* interface-adjacent H interstitial in the Al2SiO5/GaN(0001) heterostructure, 2.3 Å into the amorphous Al2SiO5 from interface 2, the N face, (000-1), of GaN against Al2SiO5, bonded to 2 O at charge +1, bonded to 1 Al at charge -1: HSE06 (remark: one site in one model) net spin moment, q = +1 0.00 μ_B, length of the shortest bond formed by the H atom, with O, charge state +1 1.061 Å, IAO atomic charge of H for the defect in charge state +1 0.38 e
* Si at the Cu(111)/B1-TaN(111) CSL interface (Ta termination), most stable site, one solute atom per 0.72 nm², matched at 13:9 surface cells, rotated by 13.9°, TaN strained by -2.3% and -2.3%: r2SCAN (remark: an idealized interface, with no sites tried inside the TaN; the partner has distorted) nearest Cu neighbor distance of the Si solute 2.29 Å, nearest Ta neighbor distance of the Si solute 2.47 Å, Bader partial charge of the Si impurity atom 0.09 e, volume of the Voronoi polyhedron around the Si solute 10.8 Å^3
* alpha-Al2O3 [R-3c], Ca on Al's site next to La on Al's site, charge 0, spin 1/2, about C1 symmetry, nucleus: Al with 6 O at 1.86 to 1.99 Å, 1.86 Å from the atom with the most spin: HSE06 (remark: the sign means little, as η is near 1) ²⁷Al quadrupolar coupling constant -2.70 MHz, quadrupole asymmetry parameter 0.93
* a-Al2O3 on a-InGaZnO4, Cu on Ga's site with added H (charge 0; spin moment 1 μB; 1.5 Å into the amorphous InGaZnO4 from the interface; nearest its centre are Zn at 1.4 Å, O at 1.5 Å and O at 2.0 Å) in a stack: PBEsol on HSE06 geometries (remark: atoms' shifts narrowly missed their lab check; one small model of the interface; includes a wider rearrangement of the stack) defect-induced Ga 2p BE shift in the initial-state approximation (one atom, 2.7 Å from the defect center) 0.06 eV, defect-induced Ga 2p BE shift in the initial-state approximation (one atom, 3.2 Å from the defect center) 0.27 eV, defect-induced O 1s BE shift in the initial-state approximation (one atom, 3.7 Å from the defect center) 0.27 eV, defect-induced Al 2p BE shift in the initial-state approximation (one atom, 3.8 Å from the defect center) 0.46 eV, defect-induced O 1s BE shift in the initial-state approximation (one atom, 3.8 Å from the defect center) 0.70 eV, defect-induced O 1s BE shift in the initial-state approximation (one atom, 3.9 Å from the defect center) 0.31 eV
* Ta4N3 [I4/mmm], interstitial Ru, vacancy-ordered rock-salt structure: PBEsol on r²SCAN geometries (remark: not checked against measurements) Ru defect formation energy (reference: elemental bulk Ru) 5.93 eV
* the reaction H2O* + I* → HI* + OH* on Al-terminated NiAl(100): optB88-vdW//rev-vdW-DF2 (remark: the same calculation in rev-vdW-DF2 missed its lab check; a lower minimum lies just before the saddle; no saddle was found on the path) proposed-path barrier height with the reactants adsorbed far apart as the zero of energy 0.81 eV
* hexagonal La2O3 [No. 164], silicon atom occupying a lanthanum lattice site neighboring the oxygen self-interstitial, charge -1, at a 4-fold site of O, C1 but nearly Cs symmetry, local vibrational mode: the 5th highest of 5, mostly of atoms other than the defect's O and Si: r2SCAN (remark: the structure may be metastable in r2SCAN; may lie within the host's longitudinal optical band) fraction of the mode's kinetic energy on one O atom 2.56 Å from the defect O atom 0.52, squared amplitude of the normalised mass-weighted eigenvector on a nearby O atom (highest value among 3 such atoms) 0.09, fractional contribution of a nearby oxygen atom to the kinetic energy of the mode (2nd highest of 3 such contributions) 0.08, mode kinetic energy fraction on the 3rd-largest contributor of 3 nearby O atoms 0.08
* gas-phase ligand exchange Sc(Me-amd)Cp2 + Si2H6 → ScHCp2 + CH3NC(CH3)N(CH3)SiH2SiH3, Me-amd: N,N'-dimethylacetamidinate: r²SCAN-D4//ωB97X-D3(BJ) (remark: not checked against measurements) singlet TS enthalpy at 298 K with respect to the isolated reactants (step 1 of 2) 48.2 kJ/mol